Calculated properties

Formula & Space group & Case & Theory & Remark & Result \\
\hline
tetragonal ZrPd₁₄In & P4/mmm & neutral Zr_{Pd} (site 2 of 5), 32-atom cell, from the pure elements & DFT-PBEsol & - & formation energy -3.26 eV \\
monoclinic K₂PdTe₂ & C2/m & neutral Hᵢ, 35-atom cell & DFT-r2SCAN & - & maximum host-atom displacement 0.304 Å \\
orthorhombic Ba₃PtAs₄ & Immm & neutral Heᵢ, 40-atom cell & DFT-PBEsol & doubtful: it relaxed to a cell whose proportions differ from the given one's by over 8% & computed ε(lowest unoccupied) − ε(highest occupied) 0.000 eV \\
monoclinic Mg₆S₅Se & C2/m & (010) surface, 11.1 Å film & DFT-PBEsol & - & E_vac − E_VBM 5.06 eV \\
rhombohedral BaRhCu₂ & R3m & - & PET-OMat-S (machine-learned potential) & - & elastic constant C44 7.78 GPa; νH 0.334 \\
monoclinic Sc₂In₃GaN₆ & Cm & P_{N} (site 6 of 6), 1 in 24 & DFT-HSE06 & doubtful: it includes the strain energy of another functional's geometry & ΔE_sub 2.91 eV \\
cubic ScMnFe₄ & F-43m & - & DFT-PBEsol & - & compression modulus 174 GPa \\
monoclinic TaSn₃Te₆Se₂ & Pm & - & rev-vdW-DF2 & - & k (589 nm) 2.311; index of refraction at 193 nm 1.139; k (193 nm) 1.933 \\
tetragonal Ti₁₂AgZn₃ & P4/mmm & Au_{Zn} (site 2 of 2), 1 in 6 & DFT-HSE06 & - & near-Fermi-level density of states (DOS, window half-width ≈ 0.4 eV) 0.887 states/eV per atom \\
tetragonal RhCu₂In & I-4m2 & (100) surface, 7.8 Å film & DFT-HSE06 & doubtful: it includes the strain energy of another functional's geometry & surface energy σ 1.44 J/m² \\
fluorite-type PtSn₂ & - & Ta_{Pt}, 1 in 8 & SevenNet-0 (machine-learned potential) & - & ΔE_sub 1.65 eV \\
monoclinic MnCo₂Ni₂Pt₃ & Cm & - & DFT-PBEsol & - & magnetic moment 1.21 μB/atom \\
orthorhombic CdZn₃S₃Se & Pma2 & Cu_{Cd}, 1 in 4 & DFT-HSE06 & - & computed widest DOS gap near the Fermi level EF 2.457 eV; computed ε(lowest unoccupied) − ε(highest occupied) 0.000 eV \\
rhombohedral SrCaPtAl & R3m & (11-20) surface, 10.8 Å film & DFT-PBEsol & - & surface energy σ 0.79 J/m² \\
Zr4PtGa & I422 & (100) surface, 6.7 Å film & rev-vdW-DF2 & doubtful: it includes the strain energy of another functional's geometry & surface energy σ 2.01 J/m² \\
tetragonal TaMo₅Mn₂Ru₄ & I4mm & - & MACE-MPA-0 (machine-learned potential) & - & formation enthalpy 0.05 eV per atom \\
orthorhombic Nd₂Cu₂Cd & Cmmm & - & DFT-PBEsol & - & unit-cell parameter a 4.219 Å; unit cell dimension b 13.96 Å; lattice constant c 3.740 Å; mass density 7.960 g/cm3; mean NN distance 2.754 Å; min. internuclear distance 2.501 Å \\
monoclinic TaNb₂Mo₇W & Cm & - & DFT-PBEsol & - & atomic volume 15.9 Å^3/atom \\
tetragonal MgTi₄O₈ & I-4m2 & neutral v_{O} (3-fold site), 26-atom cell & DFT-r2SCAN & doubtful: the average over energy may be far from the value at the Fermi level itself, and can even change the other way & near-Fermi-level density of states (DOS, window half-width ≈ 0.4 eV) 0.383 states/eV per atom \\
hexagonal ordered InSe₀.₇₅S₀.₂₅ & P6₃mc & As_{Se} (site 3 of 3), 1 in 18 & DFT (LDA) & doubtful: it includes the strain energy of another functional's geometry & ΔE_sub 1.61 eV \\
TaSn & P213 & (001) surface, 13.5 Å film & HSE03 & doubtful: it includes the strain energy of another functional's geometry & surface energy σ 1.48 J/m² \\
orthorhombic BaPbSn₂O₆ & Pmm2 & Sr_{Ba}, 1 in 4 & PET-OMat-S (machine-learned potential) & - & ΔE_sub -0.10 eV \\
tetragonal ZrMnGe₂ & P4/nmm & (101) surface, 10.4 Å film & DFT-HSE06 & - & magnetic moment 0.97 μB/atom \\
hexagonal FeCo₄Pt & P6/mmm & (10-10) surface, 6.9 Å film & DFT-PBEsol & - & E_vac − EF 4.43 eV \\
orthorhombic MoPd₂Si₃ & Pmc2₁ & (110) surface, 9.6 Å film & DFT-r2SCAN & - & mean NN distance 2.409 Å; film thickness t from the outermost nuclear positions 9.669 Å; min. internuclear distance 2.347 Å \\
tetragonal RhAuIn₄ & P4/mmm & - & SevenNet-0 (machine-learned potential) & - & atomic volume 23.4 Å^3/atom \\
Zr5Sn4 & P63/mcm & Pb substituting for Sn (8-fold site), 12.5% Pb & DFT-HSE06 & - & near-Fermi-level density of states (DOS, window half-width ≈ 0.4 eV) 0.446 states/eV per atom \\
cubic AcOH & F-43m & (110) surface, 10.3 Å film & SCAN & - & E_vac − E_VBM 4.27 eV \\
monoclinic SrZnC₂N₄ & P2₁/m & Se_{N} (site 2 of 3), 1 in 16 & SevenNet-l3i5 (machine-learned potential) & - & ΔE_sub 1.58 eV \\
tetragonal Tl₂TiFCl₄ & P4/mmm & neutral v_{Cl}, 32-atom cell, from the pure elements & SevenNet-0 (machine-learned potential) & - & formation energy 2.60 eV \\
orthorhombic ZrCuGa & Pnma & - & r²SCAN+SOC & doubtful: it includes the strain energy of another functional's geometry & formation enthalpy -0.51 eV per atom \\
Al2PAs & R-3m & - & DFT (LDA) & - & computed band gap 0.00 eV \\